DFT results

r²SCAN+rVV10 gives a Si atom (in C8H11O2Si; bonded to 2 O and C, and to O of the surface) of the adsorbed product of the step O-H* + SiPh(OMe)3 → O-SiPh(OMe)2* + MeOH on hydroxylated α-Al2O3(0001), with 15.3 bridging OH per nm² (coverage 0.73 per nm²) (remark: the product may have lower forms) a Si–O bond length of 1.65 Å, a Si–C bond length of 1.87 Å, a r(Si_ads–O_surf) of 1.61 Å and a perpendicular height above the outermost heavy atom of the adsorbate-free substrate of 1.8 Å.
r²SCAN+rVV10 predicts that a surface Si atom (bonded to O and 2 C, and to C of the adsorbate; 1.4 Å below the adsorbate-free surface's top heavy atom) beside reacted hexafluorobutadiene (turned into C5H3F6 (with CH3 from the slab, on Si)) on SiO2(101) (α-cristobalite, OSiMe3: 2.4 nm⁻², OH: 2.4 nm⁻²) (coverage 0.61 per nm²) (remark: one of several forms of this termination; other products may be lower) has a Si–O bond length of 1.66 Å, a Si–C bond length of 1.85 Å and a Si(surface)-C(adsorbate) bond distance of 1.97 Å.